According to DD-PBE0 on HSE06 geometries, Ti-site Ag (Ag_Ti) in rutile (TiO2) (charge -2, spin 1/2, about C2h symmetry, nucleus: Ti with 6 O at 1.81 to 2.03 Å, 2.95 Å from the atom with the most spin, mean of 2 alike) (remark: not checked against measurements) has a ⁴⁷Ti quadrupolar coupling constant of 29.4 MHz. At the r2SCAN on HSE06 geometries level, the Ti–Sc complex (Ti_Al–Sc_Al) in AlN (charge 0, spin 1/2, about Cs symmetry, nucleus: Ti with 4 N at 1.96 to 2.04 Å, part of the defect and with the most spin) (remark: not checked against measurements) shows a ⁴⁷Ti quadrupolar coupling constant of -29.0 MHz. At the HSE06 level, the Ti–Mg complex (Ti_Hf–Mg_Hf) in ordered Hf0.5Zr0.5O2 in Pc, no. 7 (polar orthorhombic phase, Hf and Zr in alternate (001) planes, charge -1, spin 1/2, about C1 symmetry, nucleus: Ti with 7 O at 1.78 to 2.57 Å, part of the defect, 3.8 Å from the atom with the most spin) (remark: not checked against measurements; this charge is never the stable one) shows a ⁴⁷Ti quadrupolar coupling constant of -31.3 MHz and an EFG asymmetry parameter η of 0.78. At the DD-PBE0 on HSE06 geometries level, the Ti–Be complex (Ti_Ga–Be_Ga) in monoclinic Ga2O3 (charge +1, spin 1/2, on the Ga site with 4 O at a mean 1.84 Å and the Ga site with 6 O at a mean 2.00 Å, about Cs symmetry, nucleus: Ti with 6 O at 1.87 to 2.10 Å, part of the defect, 3.51 Å from the atom with the most spin) (remark: not checked against measurements) shows a ⁴⁷Ti quadrupolar coupling constant of 21.1 MHz. According to r2SCAN on HSE06 geometries, the Ti–N complex (Ti_In–N_O) in cubic In2O3 (charge +1, spin 1/2, on the In site with 6 O at a mean 2.19 Å, about C1 symmetry, nucleus: Ti with 5 O at 1.90 to 2.19 Å and 1 N at 2.02 Å, part of the defect, 2.02 Å from the atom with the most spin) (remark: not checked against measurements; this charge is never the stable one) has a ⁴⁷Ti quadrupolar coupling constant of -23.2 MHz.